DFT results

According to GGA-PBEsol, tetragonal InCuPt6 (space group P4/mmm, #123) (remark: doubtful: the average over energy may be far from the value at the Fermi level itself, and can even change the other way) has a DOS within ~0.4 eV of EF of 0.824 states/eV per atom.

At the GGA-PBEsol level, θ-CuAl2 shows a DOS within ~0.4 eV of EF of 0.343 states/eV per atom.

According to HSE06+D3(BJ), a neutral Se vacancy (next to 2 Hf and 1 Ti) in Hf3TiSe6Te2 (space group P2/m) (24-atom cell, from the pure elements) (remark: doubtful: it includes the strain energy of another functional's geometry) has an energy of formation of 3.96 eV.

At the r²SCAN level, Ba substituting for Sr in SrSnO3 (space group Imma) (12.5% Ba) shows a median optical transition energy of 9.444 eV.

At the HSE06 level, Pb2PdCl6 (space group P21/c) shows a theoretical energy gap of 2.98 eV.

According to LDA, the (0001) surface plane of rhombohedral Bi2S3 (space group R-3c, #167) (film thickness 9.3 Å) has an E_vac − E_CBM of 3.96 eV.

According to AM05, a neutral Pt vacancy (4-fold site) in Sr2RhPt3Si4 (space group P-4m2) (30-atom cell) has a DOS within ~0.4 eV of EF of 0.487 states/eV per atom.

At the vdW-DF3-opt1 level, the (110) surface plane of tetragonal In3Hf2Mg (space group P4/mmm, #123) (film thickness 6.6 Å) shows a work function of 4.14 eV.

According to r²SCAN+D3(BJ), the (001) surface of Ta2WGe3Si3 (space group C2) (6.6 Å film) has a work function of 4.12 eV.

According to MACE-MPA-0 (machine-learned potential), Mg4Zn3O7 (space group R3m) has a G_VRH of 81.64 GPa, an aggregate Young's modulus Y (VRH) of 209.4 GPa, a second-order elastic constant C11 of 293.1 GPa, a second-order elastic constant C12 of 100.9 GPa, a second-order elastic constant C13 of 87.61 GPa and a second-order elastic constant C33 of 306.4 GPa.

According to PET-OMat-S (machine-learned potential), hexagonal Co3Mn (space group P-6m2, #187) has an E_form of 0.04 eV/atom.

At the GGA-PBEsol level, scandium-site lead (Pb_{Sc}) in cubic ScF3 (1/8 substitution) (remark: doubtful) shows a net spin magnetisation per cell of 0.481 μB and a largest atomic spin magnetic moment of 0.118 μB.